Computed values

[QSGW with the vertex] ZnBeTe₂ in I4̄2d, #122: E_g (QSGW with vertex corrections) = 3.28 eV, vertex-corrected QSGW direct band gap = 3.35 eV
[DFT (r2SCAN)] CsNi₁₂N₄ in P4/mmm, #123: B_0 = 58 GPa
[r²SCAN+rVV10] KSc3In2Se6 in Cmcm: heat of formation = -1.54 eV per atom
[DFT (r2SCAN)] (101) BaIrGa₃ surface in Imma, #74: surface formation energy = 0.73 J/m2
[r²SCAN+rVV10] Sr₂Cd₂As₃ in C2/m, #12: crystallographic density D_x = 5.69 g/cc, E_hull (compound itself excluded from the hull) = 2 meV/atom, E_coh = 3.18 eV per atom
[DFT (r2SCAN)] (100) Al₂SnS₄ surface in I422, #97 (remark: perhaps lowered by a distortion): surface formation energy = 0.17 J/m2
[DFT (r2SCAN)] Ba₇Ge₄Te₅ in Pm, #6: atomic volume = 40.7 Å^3/atom
[DFT (r2SCAN)] yttrium orthotantalate (YTaO₄) in I4₁/amd, #141: crystallographic density D_x = 6.32 g/cc, E_hull (compound itself excluded from the hull) = 143 meV/atom, E_coh = 7.33 eV per atom; vs measured: YTaO4 (phase not stated): density = 7.5 g/cm³ (Nb-activated phosphor)
[r²SCAN+U] Gd₃Cu₂Al₃O₁₂ in Ia3̄d, #230: calculated E_g = 1.56 eV
[r²SCAN+rVV10] (100) CsLiO surface in Cmce, #64: semilocal ionization energy = 1.95 eV, depth of the conduction band minimum below the vacuum level in semilocal DFT = -0.94 eV
[DFT (r2SCAN)] V₅O₆ in P3₁12, #151: magnetization M = 0.00 μ_B/atom
[DFT (r2SCAN)] (110) MnFe₃N₄ surface in Pmc2₁, #26: surface formation energy = 1.52 J/m2